Calculated properties

Q: What does r²SCAN give for hexagonal KTiW₂Si₆N₁₂ [P6̄2m]?
A: The shear modulus is 60 GPa and the Young's modulus is 153 GPa.

Q: What does r²SCAN+rVV10 give for rhombohedral MoB₆O₁₂ [R3̄]?
A: The density is 2.46 g/cm³, the energy above competing phases is 101 meV/atom and the cohesive energy is 6.48 eV/atom.

Q: What does r²SCAN give for cubic intermetallic MgAuGa [F4̄3m]?
A: The net moment is 0.00 μB per atom.

Q: What does r²SCAN+rVV10 give for orthorhombic MgIn₂Te₄ (magnesium indium telluride) [Pmn2₁]?
A: The volume is 35.1 Å³ per atom.

Task: estimate the r²SCAN+rVV10 result for a (102̄)-oriented surface of monoclinic TaSe₃ (tantalum selenide) [P2₁/m] (remark: perhaps lowered by a distortion).
Answer: surface energy 0.31 J/m²

Q: What does r²SCAN give for a tetragonal intermetallic Ta₂Ga₅Al(112) slab [P4̄m2]?
A: The adsorption energy of whole CH4 in r2SCAN is -0.15 eV.

Q: What does PBEsol give for orthorhombic intermetallic WPd [Pmma]?
A: The shear modulus is 119 GPa and the Young's modulus is 313 GPa.

Task: estimate the r²SCAN result for rhombohedral NdMo₆Sb₂Te₆ [R3̄].
Answer: bulk modulus 64 GPa

Q: What does r²SCAN give for triclinic IrTa₃Sb₁₂O₃₂ [P1]?
A: The theoretical band gap is 0.48 eV.

Q: What does r²SCAN give for a (001)-oriented surface of orthorhombic MoN (molybdenum nitride) [Pnma] (slab: large)?
A: The adsorption energy of CO by r2SCAN is -1.26 eV.

Q: What does r²SCAN give for Li2Sr3Al2ON4 [P21/c]?
A: The shear modulus is 67 GPa and the Young's modulus is 162 GPa.

Task: estimate the r²SCAN+U result for monoclinic SrNiSi₂O₆ [C2/c].
Answer: shear modulus 70 GPa and Young's modulus 178 GPa

Task: estimate the r²SCAN result for monoclinic Ni₉Au₂O₁₃ (nickel gold oxide) [Cm].
Answer: density 7.40 g/cm³, energy above competing phases 67 meV/atom, cohesive energy 4.52 eV/atom and states at Fermi level 0.30 per eV per atom

Q: What does r²SCAN+U give for monoclinic Sr₂TbMoO₆ (strontium terbium molybdenum oxide) [C2/m]?
A: The bulk modulus is 147 GPa.

Task: estimate the r²SCAN+rVV10 result for triclinic Rb₂MgS₃ (rubidium magnesium sulfide) [P1̄].
Answer: net moment 0.00 μB per atom

Task: estimate the r²SCAN result for triclinic La₁₂Cu₁₁AuO₃₆ (lanthanum copper gold oxide) [P1̄].
Answer: largest atomic moment 0.72 μB, magnetisation 0.00 T and size of the spin polarisation at Fermi level 57 %

Q: What does HSE06 give for orthorhombic BiZr₃₁O₆₄ (bismuth zirconium oxide) [Amm2]?
A: The theoretical band gap is 1.95 eV.

Task: estimate the r²SCAN+rVV10 result for trigonal KSc₉Mg₉B₃₀ (potassium scandium magnesium boride) [P31m].
Answer: mean surface energy of the equilibrium shape 0.76 J/m², share of the equilibrium shape on its main form of face 77 %, flatness of the equilibrium shape 6.04, elongation of the equilibrium shape 1, sphericity of the equilibrium shape 0.56 and formation energy of a 5 nm particle -0.414 eV per atom

Task: estimate the r²SCAN+rVV10 result for orthorhombic Li₂AgAs (lithium silver arsenide) [Pnma].
Answer: volume 17.6 Å³ per atom

Task: estimate the HSE06 result for triclinic GdIn₆GaSe₂₀ (gadolinium indium gallium selenide) [P1].
Answer: theoretical band gap 2.03 eV

Q: What does r²SCAN give for orthorhombic Ca₁₂Si₃O₁₆(OH)₄ [P2₁2₁2]?
A: The energy above competing phases is 39 meV/atom.

Q: What does r²SCAN+rVV10 give for monoclinic BiScO₃ (bismuth scandium oxide) [C2/c]?
A: The mean electron mass is 0.54 electron masses.

Q: What does r²SCAN give for Ni3Au2Al4 [I4/mmm]?
A: The net moment is 0.00 μB per atom.

Q: What does r²SCAN give for TiO(OH)2 [P21/c]?
A: The energy of formation is -2.14 eV per atom.